Simulation summary

Sr3Co8Tl2Sn (Pnnm, orthorhombic) by DFT-PBE -> net magnetic moment μ 0.8 Bohr magnetons per atom
Ga2AlBP4 (Pm, monoclinic), (001) plane strained biaxially by -3% by GFN1-xTB (tight binding) -> strain energy Es 18.94 meV atom⁻¹, direction-averaged in-plane stress σip (positive for tension) -5.341 GPa
Li4Co3TeO8 (R-3m, rhombohedral) by PBE+U -> largest on-site spin moment 2.700 μB
rhombohedral BiAlO3 (R3c) by MS2 -> calculated minimum direct band gap 3.042 eV
Ti3AlC (Pm-3m, cubic) by MACE-MPA-0 (machine-learned potential) (remark: without LO-TO splitting) -> ω_max(Γ) 558 cm-1
Al3NP2 (P3m1, trigonal), (0001)-plane biaxial strain: +3%, cell clamped out of plane by DFT-PBE -> mean nearest-neighbour distance 2.178 Å, minimum first-shell distance around P 2.338 Å, largest P–ligand distance in the first coordination shell 2.391 Å
CdHgSeTe (Pmm2, orthorhombic) by PET-OMat-S (machine-learned potential) -> enthalpy of formation -0.3 eV/atom
Hg2SSe (P-4m2), +0.5% uniaxial strain along [001] by DFT-PBEsol -> calculated band-gap energy 0.0 eV
Fe3Co4Ni5 (P2/m, monoclinic), +3% shear, axes [001] and [010] by DFT-PBEsol -> net magnetic moment μ 1.4 Bohr magnetons per atom
trisodium arsenide (P63/mmc, hexagonal) by DFT-PBEsol -> elastic stiffness c44 10.30 GPa, Poisson's ratio from the Hill-averaged bulk and shear moduli 0.253, longitudinal acoustic velocity (polycrystalline average) 4.183 km s⁻¹, aggregate shear-wave velocity VS 2.405 km s⁻¹, Debye temperature derived from elastic moduli 272.9 K
WMoO6 (P4/nmm, tetragonal), (001) plane strained biaxially by +1% by DFT-r2SCAN -> direction-averaged in-plane stress σip (positive for tension) 4.353 GPa
chromium gallium carbide MAX phase by r2SCAN+rVV10 -> mean density of states in a window of roughly ±0.2 eV centred on EF 0.701 states/eV per atom